Substitutional Sc in cubic diamond (C) (overall spin moment 1 μB when the defect charge is 0, 0 μB when it is -1) was studied in hybrid DFT (HSE06) (remark: such energies were too low in their lab check), where its vertical transition energy for radiative electron capture, initial charge state 0 equals 2.86 eV, its vertical absorption energy for exciting an electron from the defect at charge -1 to the conduction band equals 3.78 eV, its photon energy of vertical emission on hole capture at charge -1, if radiative equals 1.52 eV and its E_abs for hole photoemission to the valence band from q = 0 (vertical) equals 2.43 eV.

Within HISS, Ti on Si's site next to a vacancy of N in beta-Si3N4 (space group P63/m) (on the N site with 3 Si neighbours at a mean 1.73 Å, net spin 0 μB at charge +3 and 1 μB at charge +2, in a metastable form at charge +2) (remark: it has rearranged away from the named sites; one charge is never the lowest (negative U); such values missed their lab check) is found to have a vertical transition energy for radiative electron capture, initial charge state +3 of 4.40 eV, a vertical absorption energy for exciting an electron from the defect at charge +2 to the conduction band of 5.95 eV, a photon energy of vertical emission on hole capture at charge +2, if radiative of 0.67 eV and an E_abs for hole photoemission to the valence band from q = +3 (vertical) of 2.22 eV.

Within DFT (r2SCAN), a C–F defect pair (C_Si–F_i) in c-Si (total magnetization (μB): 1 for q = 0, 0 for q = -1, metastable minimum for q = -1) (remark: one charge is never the lowest (negative U); one charge would lose its carrier to a band; such energies were too low in their lab check) is found to have a photon energy of vertical emission on hole capture at charge -1, if radiative of 0.74 eV.

Within hybrid DFT (HSE06), W substituting for Hf in polar orthorhombic HfO2 (space group Pca21) (overall spin moment 0 μB when the defect charge is +2, 1 μB when it is +1) (remark: such energies were too low in their lab check) is found to have a vertical transition energy for radiative electron capture, initial charge state +2 of 2.11 eV, a vertical absorption energy for exciting an electron from the defect at charge +1 to the conduction band of 4.06 eV, a photon energy of vertical emission on hole capture at charge +1, if radiative of 2.03 eV and an E_abs for hole photoemission to the valence band from q = +2 (vertical) of 3.98 eV.

Cu substituting for Ti in rutile TiO2 (space group P42/mnm) (overall spin moment 1 μB when the defect charge is -2, 0 μB when it is -3) was studied in HISS (remark: depends on the cell's size; the host also self-traps holes; such values missed their lab check), where its photon energy of vertical emission on hole capture at charge -3, if radiative equals 2.73 eV.

Os substituting for Sn in rutile SnO2 (total magnetization (μB): 2 for q = +2, 3 for q = +1, metastable minimum for q = +2) was studied in DFT (r2SCAN) (remark: a lower electronic state was found; such energies were too low in their lab check), where its vertical transition energy for radiative electron capture, initial charge state +2 equals 0.78 eV and its E_abs for hole photoemission to the valence band from q = +2 (vertical) equals 1.00 eV.

Within HISS, a Li–Sc defect pair (Li_Ga–Sc_Ga) in wurtzite GaN (overall spin moment 1 μB when the defect charge is -1, 0 μB when it is -2) (remark: such values missed their lab check) is found to have a vertical transition energy for radiative electron capture, initial charge state -1 of 1.61 eV, a vertical absorption energy for exciting an electron from the defect at charge -2 to the conduction band of 3.31 eV, a photon energy of vertical emission on hole capture at charge -2, if radiative of 0.74 eV and an E_abs for hole photoemission to the valence band from q = -1 (vertical) of 2.45 eV.

C substituting for O in sapphire (Al2O3) (total magnetization (μB): 0 for q = +6, 1 for q = +5, metastable minimum for q = +6) was studied in DD-r2SCAN (remark: it has rearranged away from the named sites; one charge is never the lowest (negative U); the same atoms are lower as another defect; an unsure charge correction; such values missed their lab check), where its vertical transition energy for radiative electron capture, initial charge state +6 equals 5.46 eV and its E_abs for hole photoemission to the valence band from q = +6 (vertical) equals 4.69 eV.

Within DFT (r2SCAN), Fe substituting for La in A-La2O3 (overall spin moment 7 μB when the defect charge is +2, 6 μB when it is +1) (remark: the spin is unsure; such energies were too low in their lab check) is found to have a vertical transition energy for radiative electron capture, initial charge state +2 of 3.32 eV.

Cl on O's site in monoclinic ZrO2 (space group P21/c) (on the O site with 3 Zr neighbours at a mean 2.09 Å, net spin 0 μB at charge +3 and 1 μB at charge +2, in a metastable form at charge +2) was studied in HISS (remark: it has rearranged away from the named sites; the same atoms are lower as another defect; one charge is never the lowest (negative U); such values missed their lab check), where its vertical transition energy for radiative electron capture, initial charge state +3 equals 1.10 eV.

Cd substituting for In in bixbyite In2O3 (space group Ia-3) (at the In site with 6 O neighbors (average distance 2.19 Å), spin moment 2 μB in the +1 charge state and 1 μB in the 0 charge state) was studied in DD-r2SCAN (remark: the same atoms are lower as another defect; the host also self-traps holes; such values missed their lab check), where its photon energy of vertical emission on hole capture at charge 0, if radiative equals 0.20 eV and its E_abs for hole photoemission to the valence band from q = +1 (vertical) equals 2.00 eV.

Within DD-r2SCAN, a P–C defect pair (P_C–C_i) in 4H-SiC (hexagonal C site, spin moment 0 μB in charge state +1 and 1 μB in charge state 0) (remark: may be a broken-symmetry spin state; it has rearranged away from the named sites; such values missed their lab check) is found to have a vertical transition energy for radiative electron capture, initial charge state +1 of 0.52 eV, a vertical absorption energy for exciting an electron from the defect at charge 0 to the conduction band of 2.48 eV, a photon energy of vertical emission on hole capture at charge 0, if radiative of 1.03 eV and an E_abs for hole photoemission to the valence band from q = +1 (vertical) of 2.98 eV.

Al substituting for Y in cubic Y2O3 (space group Ia-3) (at the Y site with 6 O neighbors (average distance 2.28 Å), spin moment 0 μB in the 0 charge state and 1 μB in the -1 charge state) was studied in DFT (r2SCAN) (remark: the host also self-traps holes; such energies were too low in their lab check), where its photon energy of vertical emission on hole capture at charge -1, if radiative equals 3.29 eV.

Vanadium (V, which isn't a vacancy) on B's site in BN (space group F-43m) (net spin 0 μB at charge +2 and 1 μB at charge +1) was studied in hybrid DFT (HSE06) (remark: such energies were too low in their lab check), where its vertical transition energy for radiative electron capture, initial charge state +2 equals 4.99 eV and its E_abs for hole photoemission to the valence band from q = +2 (vertical) equals 0.80 eV.

An Al–vacancy defect pair (Al_Ga–V_O) in beta-Ga2O3 (space group C2/m) (Ga site: 6-fold O coordination, mean distance 2.00 Å, O site: 3-fold Ga coordination, mean distance 1.87 Å, net moment 1 μB (q = +1) and 0 μB (q = 0), metastable geometry for q = +1) was studied in DFT (r2SCAN) (remark: one charge is never the lowest (negative U); the pair isn't bound at some charges; such energies were too low in their lab check), where its vertical transition energy for radiative electron capture, initial charge state +1 equals 0.56 eV and its vertical absorption energy for exciting an electron from the defect at charge 0 to the conduction band equals 2.94 eV.

Sb substituting for Ga in zinc-blende GaAs (overall spin moment 0 μB when the defect charge is +2, 1 μB when it is +1) was studied in DD-r2SCAN (remark: such values missed their lab check), where its vertical transition energy for radiative electron capture, initial charge state +2 equals 0.46 eV, its vertical absorption energy for exciting an electron from the defect at charge +1 to the conduction band equals 0.82 eV, its photon energy of vertical emission on hole capture at charge +1, if radiative equals 0.53 eV and its E_abs for hole photoemission to the valence band from q = +2 (vertical) equals 0.89 eV.